Simulation summary

According to r²SCAN+rVV10, Rb2NaAlCl6 [Fm-3m] has a calculated density of 2.87 g/cm³, an energy above the convex hull of competing phases of -5 meV per atom and a crystal binding energy relative to isolated atoms of 3.59 eV per atom.

According to DFT-r2SCAN, monoclinic KAsS2 [Cc] has an atomic volume of 29.0 A^3/atom.

At the DFT-r2SCAN level, hexagonal Cd4PdPr [P-6m2] shows a formation energy from the elements of -0.39 eV per atom.

According to DFT-HSE06, LiZnVO4 [Cmcm] has a calculated smallest direct band-gap energy Eg,dir of 4.57 eV.